Calculated properties

DFT (PBEsol) run on TaZrC₂ (space group P4/nmm, no. 129) finished: ΔHf = -0.82 eV/atom
DFT (PBEsol) run on Mg₂Ca (space group P6/mmm, no. 191) finished: ΔHf = -0.05 eV/atom [experiment: Mg2Ca (Laves phase, P63/mmc): formation enthalpy = -39.4 kJ/mol, or -0.136 eV/atom (298 K, acid solution calorimetry)]
DFT (LDA) run on VTiGe₂ (space group P4/mmm, no. 123) finished: ΔHf = -0.24 eV/atom
TPSS run on Na₄I₃Br (space group Pm3̄m, no. 221) finished: ΔHf = -1.46 eV/atom
revPBE run on NbW (space group Pm-3m) finished: ΔHf = -0.04 eV/atom
DFT (r2SCAN) run on theta-TaN finished: ΔHf = -1.33 eV/atom [experiment: TaN (hexagonal): formation enthalpy = -251 kJ/mol (298 K)]
DFT (PBEsol) run on B₂NP (space group P4̄m2, no. 115) finished: ΔHf = -0.38 eV/atom
PET-OMAD-S (machine-learned potential) run on RuWHfC (space group P6̄m2, no. 187) finished: ΔHf = -0.28 eV/atom
PET-OMAD-S (machine-learned potential) run on Nb₂TaZrN₄ (space group P6̄m2, no. 187) finished: ΔHf = -1.48 eV/atom
DFT (PBE) run on Sn₂InPd₂Au (space group P3̄m1, no. 164) (remark: doubtful: it includes the strain energy of another functional's geometry) finished: ΔHf = -0.26 eV/atom
DFT (PBEsol) run on L12 Rh₃Hf finished: ΔHf = -0.76 eV/atom
DFT (LDA) run on TaGaN2 (space group P3m1) (remark: doubtful: it includes the strain energy of another functional's geometry) finished: ΔHf = -0.73 eV/atom
DFT (PBEsol) run on VHfGe₂ (space group P4/mmm, no. 123) (remark: not the ground state) finished: ΔHf = -0.19 eV/atom
DFT (r2SCAN) run on TiNb2B6 (space group R-3m) (remark: doubtful: it includes the strain energy of another functional's geometry) finished: ΔHf = -0.85 eV/atom
DFT (PBEsol) run on half-Heusler NiScSb (space group F4̄3m, no. 216) finished: ΔHf = -0.95 eV/atom
DFT (PBEsol) run on MoTaN₂ (space group P6̄m2, no. 187) finished: ΔHf = -0.85 eV/atom